Calculated properties

TiN (100), bare, (2,4-dimethylpentadienyl)(ethylcyclopentadienyl)ruthenium adsorbed on a full inhibitor layer of 3-hexyne (bound by hexyne → C6H9* + ½ H2; 2.8 per nm²), less one molecule per cell,, 1.78 nm² surface unit cell | r2SCAN+rVV10 (remark: its electronic state is in doubt) | minimum H(molecule)–Ti(surface) distance: 2.65 Å | z-position of the precursor Ru relative to the top heavy atom of the undisturbed layer: 0.4 Å | net QTAIM (Bader) charge of the adsorbed species: -0.02 e
OH-terminated amorphous TiO₂ (4.1 groups/nm²) with Mo(CO)₅* from Mo(CO)₆ adsorption (CO given off as the byproduct), H2 adsorbed, 1.46 nm² surface unit cell | r2SCAN+rVV10 (remark: one patch of a glass that a learned potential made) | minimum H(molecule)–Ti(surface) distance: 3.24 Å | net QTAIM (Bader) charge of the adsorbed species: 0.00 e